Simulation summary

With r2SCAN meta-GGA, we obtain for the (100) surface of Pd3Te2 (space group Cmcm) (3.9 Å film) a DOS within ~0.2 eV of EF of 0.583 states/eV per atom.
With HSE06 hybrid DFT, we obtain for a substitutional Zn impurity at the Ir site in A15 IrTi3 (1/8 substitution) a DOS within ~0.4 eV of EF of 0.887 states/eV per atom.
Calculations on the (100) surface of tetragonal double perovskite WZnSr2O6 (11.1 Å thick film) with HSE12s (remark: doubtful: it includes the strain energy of another functional's geometry) yield a γ_surf of 1.13 J/m².
With DFT-LDA, we obtain for a substitutional Ca impurity at the Y site in In3ScY2Se6 (space group C2/m) (1/6 substitution) (remark: doubtful: it includes the strain energy of another functional's geometry) a ΔE_sub of 0.49 eV.
With DFT (PBEsol), we obtain for ordered Mo1.5W1.5Si (space group R32) a DOS within ~0.4 eV of EF of 0.454 states/eV per atom, a VRH shear modulus G of 144.2 GPa, a Young's modulus (Voigt–Reuss–Hill average) of 369.6 GPa, an ω_max(Γ) of the simulation cell of 334.3 1/cm, a mixing enthalpy with respect to Pm-3n Mo3Si and Pm-3n W3Si of -4.360 meV per atom and a VRH Poisson's ratio of 0.282.
With PET-OMat-S (machine-learned potential), we obtain for Sc3IrGa2Al3 (space group P-62m) a VRH shear modulus G of 67.41 GPa, a Young's modulus (Voigt–Reuss–Hill average) of 164.7 GPa, an elastic constant C11 of 175.7 GPa, an elastic constant C12 of 45.69 GPa, an elastic constant C13 of 71.01 GPa and an elastic constant C33 of 161.0 GPa.
Calculations on a neutral N vacancy (site 2 of 3) in LuTaN2O (space group Pmc21) (40-atom cell, from the pure elements) with SCAN+rVV10 (remark: doubtful: it includes the strain energy of another functional's geometry) yield an E_f of 3.91 eV.
Calculations on a substitutional Fe impurity at the Co site (next to 6 Co and 6 Cu) in Cu3NiCo4 (space group R-3m) (1/16 substitution) with PBEsol+DMFT yield a maximum dynamically screened moment of a d shell in the paramagnetic state of 2.356 μ_B and a maximum instantaneous local moment of a d shell of 2.635 μ_B.
With DFT (PBEsol), we obtain for MoGeO4 (space group I4_1md) a DOS within ~0.4 eV of EF of 0.335 states/eV per atom, a spin polarization near the Fermi level of 7.55 %, a VRH shear modulus G of 110.6 GPa, a Young's modulus (Voigt–Reuss–Hill average) of 285.3 GPa, an elastic constant C11 of 436.9 GPa and an elastic constant C12 of 37.55 GPa.
With HISS, we obtain for the (11-20) surface of SnCdS2 (space group P6_3mc) (6.0 Å thick film) an electron affinity χ of 3.01 eV.
Calculations on a neutral Cu interstitial in LaAuS2 (space group Pbcm) (32-atom cell, from the pure elements) with DFT (PBEsol) yield an E_f of 1.41 eV.
With MACE-MPA-0 (machine-learned potential), we obtain for a substitutional Cd impurity at the Si site in Fe5B2Si (space group I4/mcm) (1/4 substitution) a ΔE_sub of 3.85 eV.